{"formula": "yttrium chromite", "sg": "Pnma", "case": "temperature: 300, mass of: Cr, mass: 27.0", "xc": "Boltzmann equation in r²SCAN, with Cr's mass set to 27", "remark": "without scattering by spins", "r2SCAN lattice thermal conductivity κ_lat in the b direction at 300 K from the Boltzmann transport equation with one element's mass altered [W m-1 K-1]": 10.11, "κ_ph ∥ c (300 K, phonon BTE, DFT-r2SCAN, modified mass for one element) [W m-1 K-1]": 9.91}
{"formula": "Y2Ge2O7", "sg": "P21/c", "xc": "HSE06 hybrid DFT", "computed smallest valence-to-conduction band separation at the same k-point [eV]": 5.89}
{"formula": "Sb₈S₃", "sg": "R3̄m", "case": "(011̄5)-oriented surface", "xc": "r²SCAN+D4", "electron work function [eV]": 4.43}
{"formula": "Y₃As₂Se", "sg": "Immm", "xc": "phonons alone in PBEsol, at 300 K", "300 K mean free path of conduction electrons [nm]": 13.2}
{"formula": "Ba₂FeO₄", "sg": "P2₁/c", "case": "(0 0 1)-oriented surface", "xc": "r2SCAN meta-GGA", "surface energy per unit area [J m-2]": 0.61}
{"formula": "TiSnO₄", "sg": "Cmmm", "case": "(1 3 0)-oriented surface", "xc": "r²SCAN+rVV10", "surface energy per unit area [J m-2]": 1.54}
{"formula": "Zn2Sn2Sb3P", "sg": "C2", "xc": "r²SCAN+rVV10", "bulk elastic modulus [GPa]": 55}
{"formula": "2H-molybdenum diselenide", "experiment": "band gap = 1.1 eV (layer-type)", "xc": "HSE06 hybrid DFT", "computed band gap [eV]": 1.39}
{"formula": "FeCo2B", "sg": "Pnma", "xc": "G₀W₀@PBEsol", "electron lifetime at 2 eV (G0W0 on PBEsol) [fs]": 2.6, "inelastic mean free path λ for electrons at 2 eV from one-shot GW with a PBEsol starting point [nm]": 0.9, "inelastic mean free path λ for electrons at 5 eV from one-shot GW with a PBEsol starting point [nm]": 0.5, "quasihole lifetime at 2 eV from one-shot GW on top of PBEsol [fs]": 2.8, "hole inelastic mean free path at 2 eV (G0W0 on top of PBEsol) [nm]": 0.3, "ratio of majority-spin to minority-spin electron inelastic mean free paths at 2 eV (G0W0 on PBEsol)": 6.31}
{"formula": "Hf₅Zr₂N₂", "sg": "C2/m", "xc": "the bands' velocities (r²SCAN, with PBEsol's spin-orbit correction)", "plasma energy ħω_p calculated with r2SCAN, including any SOC shift [eV]": 2.37}
{"formula": "α-germanium telluride", "case": "(011̄5)-oriented surface", "xc": "r²SCAN+D4", "surface energy per unit area [J m-2]": 0.34}
{"formula": "ThScSn", "sg": "I4/mmm", "xc": "r2SCAN meta-GGA", "remark": "the magnetic order is undecided", "site magnetic moment (max.) [μB]": 0.36, "μ_0M_s [T]": 0.00, "Fermi-level spin polarization magnitude [%]": 0.00, "energy by which FM order is favored over the best competing order [meV per magnetic atom]": -3}
{"formula": "HfZr₅C₅", "sg": "Cm", "xc": "r2SCAN meta-GGA", "modulus of rigidity [GPa]": 150, "Young's modulus E [GPa]": 358}
{"formula": "In₆Se₃S₂", "sg": "R3̄m", "xc": "r2SCAN meta-GGA", "electrical resistivity due to phonon scattering at 300 K in the direction of highest conductivity (r²SCAN plus any spin-orbit coupling correction) [μΩ-cm]": 87.80}
{"formula": "AgMg₂GaS₄", "sg": "I4̄2m", "xc": "HSE06 hybrid DFT", "E_form [eV atom⁻¹]": -1.11}
{"formula": "La₃Ag₂Zn₂Si₄", "sg": "Immm", "xc": "r2SCAN meta-GGA", "bulk elastic modulus [GPa]": 85}
{"formula": "double perovskite LiLa₂RuO₆", "xc": "r2SCAN meta-GGA", "ρ [g/cm3]": 6.51, "decomposition energy (negative if stable) [meV per atom]": -50, "cohesive energy [eV atom⁻¹]": 5.99}
{"formula": "TmTe₅", "sg": "Cmcm", "xc": "Meep, on r²SCAN", "wire-grid extinction ratio (ER) at λ = 365 nm [dB]": 17.5, "transmittance of the wire-grid polariser at a wavelength of 365 nm [%]": 65}
{"formula": "ZrSiO4", "sg": "I41/amd", "xc": "HSE06 hybrid DFT", "computed smallest valence-to-conduction band separation at the same k-point [eV]": 6.73}
{"formula": "W2Si", "sg": "Fddd", "xc": "r2SCAN meta-GGA", "bulk elastic modulus [GPa]": 300}
{"formula": "ThMo2Si2C", "sg": "P4/mmm", "case": "(001) surface", "xc": "r2SCAN meta-GGA", "electron work function [eV]": 3.00}
{"formula": "Sn₃WO₆", "sg": "C2/c", "case": "gap: HSE06, wavelength: 405, thickness: 500", "xc": "r²SCAN with spin-orbit coupling, by independent particles and with the shift to HSE06's gap, where absorption reaches 1 per μm", "photon energy at which the absorption coefficient reaches 1 μm⁻¹ with spin-orbit coupling [eV]": 2.72}
{"formula": "PdGe₂", "sg": "Pnnm", "case": "wavelength: 380, thickness: 10", "xc": "r²SCAN+rVV10, for the best-conducting or the mean polarisation", "remark": "above a zero of ε1 at 1.82 eV that is too damped to count", "energy of the first plasmon for the polarisation of highest conductivity or averaged over polarisations [eV]": 16.76}
{"formula": "AlGeO₃", "sg": "P3̄1m", "xc": "r2SCAN meta-GGA", "lattice thermal conductivity along the a axis at 300 K from the Boltzmann transport equation with r2SCAN [W m-1 K-1]": 50.64, "lattice thermal conductivity along the b axis at 300 K (BTE, r2SCAN) [W m-1 K-1]": 50.64, "phonon thermal conductivity along the c axis at 300 K from r2SCAN Boltzmann transport calculations [W m-1 K-1]": 33.17, "r2SCAN BTE mean free path Λ_50 at 50% thermal conductivity accumulation at 300 K [nm]": 208.8, "average LTC at 300 K excluding isotope scattering, from r2SCAN Boltzmann transport calculations [W m-1 K-1]": 46.49, "relative weight of four-phonon processes in the scattering of heat-conducting phonons at 300 K (r2SCAN Boltzmann transport) [%]": 1.6}
{"formula": "PuIn5", "sg": "Cmmm", "xc": "r2SCAN meta-GGA", "site magnetic moment (max.) [μB]": 5.38, "μ_0M_s [T]": 0.00, "Fermi-level spin polarization magnitude [%]": 0.00, "energy by which FM order is favored over the best competing order [meV per magnetic atom]": -46}
{"formula": "BaAl₂O(BO₃)₂", "sg": "R32", "xc": "the Bethe-Salpeter equation for an X-ray absorption spectrum (on r²SCAN's bands)", "B K-edge XANES first-peak cross section (BSE) [Mb]": 9.40}
{"formula": "Ni13Zn3", "sg": "Im-3m", "xc": "r2SCAN meta-GGA", "modulus of rigidity [GPa]": 83, "Young's modulus E [GPa]": 217}
{"formula": "Cu₂MgGeTe₄", "sg": "I4̄2m", "case": "(0 0 1)-oriented surface", "xc": "r2SCAN meta-GGA", "remark": "may be polar", "surface energy per unit area [J m-2]": 0.77}
{"formula": "PrMoN₂", "sg": "Pnma", "xc": "Boltzmann equation in r²SCAN", "remark": "without scattering by electrons; metallic, and in good metals electrons carry most of the heat; the lattice part leaves out scattering by electrons, so may be too high", "r2SCAN anisotropy ratio (max/min) of the lattice thermal conductivity κ_L at 300 K": 3.34, "r2SCAN phonon thermal conductivity κ_ph in the direction of poorest heat conduction at 300 K [W m-1 K-1]": 5.34, "lattice thermal conductivity (κ_xx + κ_yy + κ_zz)/3 at 300 K (r2SCAN, BTE) [W m-1 K-1]": 10.32}
{"formula": "LaCrAsO₆", "sg": "Cc", "xc": "Boltzmann equation in r²SCAN+U", "remark": "without scattering by spins", "κ_lat anisotropy (most conductive over least conductive direction) at T = 300 K calculated with r2SCAN+U": 1.56, "lattice thermal conductivity along the least conductive direction at 300 K (r2SCAN+U) [W m-1 K-1]": 3.20, "directionally averaged κ_L at 300 K (BTE, r2SCAN+U) [W m-1 K-1]": 4.20}
{"formula": "orthorhombic perovskite sodium tantalate", "sg": "Pnma", "case": "(0 1 0)-oriented surface", "xc": "r2SCAN meta-GGA", "surface energy per unit area [J m-2]": 1.16}
{"formula": "ordered In₀.₅Al₀.₅Sb", "sg": "P4̄m2", "xc": "DD-r²SCANH with spin-orbit coupling", "computed band gap [eV]": 1.06}